First-principles data

harmonic transition-state theory on optB88-vdW//rev-vdW-DF2 gives the reaction CH2OH* → CH2* + OH* on Al-terminated γ-TiAl(110) (remark: the same calculation in rev-vdW-DF2 missed its lab check on barriers) a log10(k_1/s⁻¹), forward step, T = 200 °C of 8.5, a log10(k_1/s⁻¹), forward step, T = 300 °C of 9.2, a log10(k_1/s⁻¹), forward step, T = 400 °C of 9.8 and a common logarithm of the rate constant of the back reaction in s⁻¹ per site, at 300 °C and unit coverages of -7.5.
harmonic transition-state theory on optB88-vdW//rev-vdW-DF2 predicts that the dissociation of adsorbed SiHBr into adsorbed SiBr and H on Mo(321) (remark: the same calculation in rev-vdW-DF2 missed its lab check on barriers; the path may rise further; only an estimate, as no saddle converged) has a log10(k_1/s⁻¹), forward step, T = 200 °C of 10.7, a log10(k_1/s⁻¹), forward step, T = 300 °C of 11.2, a log10(k_1/s⁻¹), forward step, T = 400 °C of 11.4 and a common logarithm of the rate constant of the back reaction in s⁻¹ per site, at 300 °C and unit coverages of 13.1.
harmonic transition-state theory on r²SCAN+rVV10//rev-vdW-DF2 gives the reaction B2* → 2 B* on Al/Co-terminated CoAl(110) (remark: the same calculation in rev-vdW-DF2 missed its lab check on barriers; the surface itself rearranges; the saddle has no imaginary mode on a rigid slab; the energy of spin polarization is rev-vdW-DF2's; the slab's lower magnetic state isn't used) a log10(k_1/s⁻¹), forward step, T = 200 °C of 12.6, a log10(k_1/s⁻¹), forward step, T = 300 °C of 12.8 and a log10(k_1/s⁻¹), forward step, T = 400 °C of 12.9.
harmonic transition-state theory on RPBE//rev-vdW-DF2 gives the Ru(10-15)-mediated dissociation RuO(Me-amd)_ad → Ru(Me-amd)_ad + O_ad (Me-amd: N,N'-dimethylacetamidinate) a log10(k_1/s⁻¹), forward step, T = 200 °C of 7.1, a log10(k_1/s⁻¹), forward step, T = 300 °C of 8.1, a log10(k_1/s⁻¹), forward step, T = 400 °C of 8.8 and a common logarithm of the rate constant of the back reaction in s⁻¹ per site, at 300 °C and unit coverages of 1.2.
harmonic transition-state theory on optB88-vdW//rev-vdW-DF2 predicts that the reaction RhCp(CO)2* → Rh(CO)2* + (Cp)* on Rh(111) precovered with 5.1 H per nm² (supercell area of 1.57 nm²) (remark: the same calculation in rev-vdW-DF2 missed its lab check on clean surfaces' barriers; only an estimate, as no saddle converged; may be too fast, as any rise to the separated fragments isn't counted; DFT didn't follow the whole path) has a log10(k_1/s⁻¹), forward step, T = 200 °C of 7.4, a log10(k_1/s⁻¹), forward step, T = 300 °C of 8.3, a log10(k_1/s⁻¹), forward step, T = 400 °C of 9.0 and a log10(reaction probability per collision from the gas) at 300 °C, site blocking by the layer ignored of 0.0.
harmonic transition-state theory on optB88-vdW//rev-vdW-DF2 predicts that the CHCHCHCHCH(a) → CHCHCCHCH(a) + H(a) step on the C49-TiSi2(021) slab terminated by Si (bulk cell with a < c < b) (remark: the same calculation in rev-vdW-DF2 missed its lab check on barriers; the barrier may be too low, as DFT didn't follow the whole path) has a log10(k_1/s⁻¹), forward step, T = 200 °C of 11.2, a log10(k_1/s⁻¹), forward step, T = 300 °C of 11.5, a log10(k_1/s⁻¹), forward step, T = 400 °C of 11.8 and a common logarithm of the rate constant of the back reaction in s⁻¹ per site, at 300 °C and unit coverages of 2.5.
harmonic transition-state theory on rev-vdW-DF2 predicts that the splitting of surface-bound C2H2 into 2 surface-bound CH fragments on iridium(111) with a pre-existing silicon coverage of 16.5 atoms per nm² (supercell area of 1.03 nm²) (remark: this method missed its lab check on clean surfaces' barriers; the surface itself rearranges; the layer has a lower arrangement that the search missed; the layer is metastable) has a log10(k_1/s⁻¹), forward step, T = 200 °C of -6.2, a log10(k_1/s⁻¹), forward step, T = 300 °C of -2.8 and a log10(k_1/s⁻¹), forward step, T = 400 °C of -0.3.
harmonic transition-state theory on rev-vdW-DF2 gives *N2H4 + *Cl → *NH2NH + *HCl on the mixed N/Ti-terminated TiN(100) surface (remark: this method missed its lab check on barriers; freeing the products takes more than this barrier; only an estimate, as no saddle converged; a reactant or product has no intact minimum) a log₁₀(k_1/s⁻¹), forward step, per site with θ = 1 for each adsorbed reactant, T = 200 °C of -0.8, a log₁₀(k_1/s⁻¹), forward step, per site with θ = 1 for each adsorbed reactant, T = 300 °C of 1.9 and a log₁₀(k_1/s⁻¹), forward step, per site with θ = 1 for each adsorbed reactant, T = 400 °C of 3.7.
harmonic transition-state theory on r²SCAN+rVV10//rev-vdW-DF2 predicts that SiH3I(a) → SiH2I(a) + H(a) on NiSi(111)-Ni/Si (remark: the same calculation in rev-vdW-DF2 missed its lab check on barriers; DFT didn't follow the whole path) has a log10(k_1/s⁻¹), forward step, T = 200 °C of 11.3, a log10(k_1/s⁻¹), forward step, T = 300 °C of 11.3, a log10(k_1/s⁻¹), forward step, T = 400 °C of 11.4, a common logarithm of the rate constant of the back reaction in s⁻¹ per site, at 300 °C and unit coverages of -0.3 and a reactive sticking coefficient at 300 °C (log10) of -0.1.
harmonic transition-state theory on rev-vdW-DF2 gives CH3NCH* dissociation to CH3N* + CH* on CoSi2(111)-Si (remark: this method missed its lab check on barriers) a log10(k_1/s⁻¹), forward step, T = 200 °C of -2.3, a log10(k_1/s⁻¹), forward step, T = 300 °C of 0.3, a log10(k_1/s⁻¹), forward step, T = 400 °C of 2.2 and a common logarithm of the rate constant of the back reaction in s⁻¹ per site, at 300 °C and unit coverages of 9.3.
harmonic transition-state theory on RPBE//rev-vdW-DF2 gives the reaction HCl* → Cl* + H* on Al/Ir-terminated IrAl(110) (remark: the saddle is mainly another motion than the bond's breaking) a log10(k_1/s⁻¹), forward step, T = 200 °C of 10.3, a log10(k_1/s⁻¹), forward step, T = 300 °C of 10.6, a log10(k_1/s⁻¹), forward step, T = 400 °C of 10.9, a common logarithm of the rate constant of the back reaction in s⁻¹ per site, at 300 °C and unit coverages of 1.8 and a reactive sticking coefficient at 300 °C (log10) of -3.4.
harmonic transition-state theory on rev-vdW-DF2 gives the elementary step AlI3* + CuI* → AlI4* + Cu* on Al-terminated θ-CuAl2(001) (remark: this method missed its lab check on barriers; further bonds break past the saddle) a log₁₀(k_1/s⁻¹), forward step, per site with θ = 1 for each adsorbed reactant, T = 200 °C of 2.9, a log₁₀(k_1/s⁻¹), forward step, per site with θ = 1 for each adsorbed reactant, T = 300 °C of 4.6 and a log₁₀(k_1/s⁻¹), forward step, per site with θ = 1 for each adsorbed reactant, T = 400 °C of 5.8.
harmonic transition-state theory on RPBE//rev-vdW-DF2 gives the reaction SiO* → O* + Si* on W(110) a log10(k_1/s⁻¹), forward step, T = 200 °C of 11.7, a log10(k_1/s⁻¹), forward step, T = 300 °C of 11.9, a log10(k_1/s⁻¹), forward step, T = 400 °C of 12.1, a common logarithm of the rate constant of the back reaction in s⁻¹ per site, at 300 °C and unit coverages of 3.0 and a reactive sticking coefficient at 300 °C (log10) of 0.0.
harmonic transition-state theory on rev-vdW-DF2 gives the reaction ScCl* → Sc* + Cl* on Al/Sc-terminated Al3Sc(111) precovered with 13.8 Al per nm² (supercell area of 1.16 nm²) (remark: this method missed its lab check on clean surfaces' barriers) a log10(k_1/s⁻¹), forward step, T = 200 °C of -1.7, a log10(k_1/s⁻¹), forward step, T = 300 °C of 0.7, a log10(k_1/s⁻¹), forward step, T = 400 °C of 2.4 and a common logarithm of the rate constant of the back reaction in s⁻¹ per site, at 300 °C and unit coverages of 11.5.
harmonic transition-state theory on rev-vdW-DF2 predicts that the reaction Al(C2H5)Cl2* → AlCl2* + C2H5* on Al/Ni-terminated NiAl(110) (remark: this method missed its lab check on barriers) has a log10(k_1/s⁻¹), forward step, T = 200 °C of 5.1, a log10(k_1/s⁻¹), forward step, T = 300 °C of 6.4, a log10(k_1/s⁻¹), forward step, T = 400 °C of 7.3, a common logarithm of the rate constant of the back reaction in s⁻¹ per site, at 300 °C and unit coverages of 10.2 and a reactive sticking coefficient at 300 °C (log10) of 0.0.
harmonic transition-state theory on optB88-vdW//rev-vdW-DF2 gives Zn(C2H5)(hfac)* → Zn(C2H5)* + hfac* on the Cu(111) surface (hfac: hexafluoroacetylacetonate) (remark: the same calculation in rev-vdW-DF2 missed its lab check on barriers) a log10(k_1/s⁻¹), forward step, T = 200 °C of 9.9, a log10(k_1/s⁻¹), forward step, T = 300 °C of 10.6, a log10(k_1/s⁻¹), forward step, T = 400 °C of 10.9, a common logarithm of the rate constant of the back reaction in s⁻¹ per site, at 300 °C and unit coverages of 13.0 and a reactive sticking coefficient at 300 °C (log10) of 0.0.
harmonic transition-state theory on RPBE//rev-vdW-DF2 predicts that the reaction Al(CH3)2ClF* + RuF4* → Ru(CH3)F4* + Al(CH3)ClF* on the Al-terminated RuAl(100) surface (remark: the barrier may be too low, as DFT didn't follow the whole path) has a log₁₀(k_1/s⁻¹), forward step, per site with θ = 1 for each adsorbed reactant, T = 200 °C of -3.8, a log₁₀(k_1/s⁻¹), forward step, per site with θ = 1 for each adsorbed reactant, T = 300 °C of -1.3, a log₁₀(k_1/s⁻¹), forward step, per site with θ = 1 for each adsorbed reactant, T = 400 °C of 0.6 and a common logarithm of the rate constant of the back reaction in s⁻¹ per site, at 300 °C and unit coverages of 2.6.
harmonic transition-state theory on RPBE//rev-vdW-DF2 predicts that SiF2CH3* dissociation to CH3* + SiF2* on Mo3Si(110)-Si has a log10(k_1/s⁻¹), forward step, T = 200 °C of 3.9, a log10(k_1/s⁻¹), forward step, T = 300 °C of 5.4, a log10(k_1/s⁻¹), forward step, T = 400 °C of 6.4 and a common logarithm of the rate constant of the back reaction in s⁻¹ per site, at 300 °C and unit coverages of 6.0.
harmonic transition-state theory on r²SCAN+rVV10//rev-vdW-DF2 predicts that Ir(CH2CHCH2)(CO)3_ad → Ir(CH2CCH2)(CO)3_ad + H_ad on IrSi (011) (Si-terminated, axes b < a < c) (remark: the same calculation in rev-vdW-DF2 missed its lab check on barriers) has a log10(k_1/s⁻¹), forward step, T = 200 °C of -1.2, a log10(k_1/s⁻¹), forward step, T = 300 °C of 1.3, a log10(k_1/s⁻¹), forward step, T = 400 °C of 3.2, a common logarithm of the rate constant of the back reaction in s⁻¹ per site, at 300 °C and unit coverages of -3.6 and a reactive sticking coefficient at 300 °C (log10) of 0.0.
harmonic transition-state theory on optB88-vdW//rev-vdW-DF2 gives (CH3)3CNH(a) → (CH3)3CN(a) + H(a) on the Si-terminated (110) face of Mo5Si3 (remark: the same calculation in rev-vdW-DF2 missed its lab check on barriers) a log10(k_1/s⁻¹), forward step, T = 200 °C of 1.8, a log10(k_1/s⁻¹), forward step, T = 300 °C of 3.8, a log10(k_1/s⁻¹), forward step, T = 400 °C of 5.2 and a common logarithm of the rate constant of the back reaction in s⁻¹ per site, at 300 °C and unit coverages of 0.1.